Computed values

4H-SiC, Si-site Na, 4H, Si(k) site, neutral charge state, 3 unpaired electrons, defect concentration 1×10²⁰ cm⁻³; PBEsol (partly with r²SCAN force constants) + T-matrix and Boltzmann transport (remark: the same calculation in r2SCAN missed its lab check; leaves out scattering by the defect's spin or reorientation; the change in the bonds probably reaches beyond the atoms calculated; from a small supercell, whose images affect the defect strongly); mean phonon-defect scattering rate at 2 THz (mass perturbation only) 0.0027 ns⁻¹; mean phonon-defect scattering rate at 3 THz (mass perturbation only) 0.014 ns⁻¹; mean phonon-defect scattering rate at 4 THz (mass perturbation only) 0.046 ns⁻¹; mean phonon-defect scattering rate at 6 THz (mass perturbation only) 0.28 ns⁻¹; mean phonon-defect scattering rate at 8 THz (mass perturbation only) 1.7 ns⁻¹; mean phonon-defect scattering rate at 12 THz (mass perturbation only) 7.5 ns⁻¹
β-Ga2O3, Ga-site Zr, octahedrally coordinated Ga site, q = +1, defect density 1e20 cm⁻³, without phonon-carrier scattering; PBEsol (partly with r²SCAN force constants) + T-matrix and Boltzmann transport (remark: the same calculation in r2SCAN missed its lab check on dopants that give free carriers; the longest shear waves are probably too slow); mean phonon-defect scattering rate at 1 THz (mass perturbation only) 0.0092 ns⁻¹